Compound & Symmetry & Case & Functional & Remark & Result \\
\hline
zircon-type ScPO4 & I41/amd & - & PBE & doubtful: it includes the strain energy of another functional's geometry & energy of formation -2.88 eV per atom \\
LiAgBi2I8 & C2/m & - & MS2 & doubtful: it includes the strain energy of another functional's geometry & energy of formation -0.64 eV per atom \\
Pt3SeS5 & P3m1 & neutral point defect S_Se, calculated in a cell of 36 atoms & PBE+D3(BJ) & - & density of states within about 0.4 eV of the Fermi level 0.141 states/eV per atom \\
hcp Ru & P63/mmc & (10-10) surface, 14.1 Å film & PBE & - & mean distance to the nearest neighbour 2.642 Å; distance between the film's outermost nuclei 12.36 Å; shortest distance between two atoms 2.618 Å \\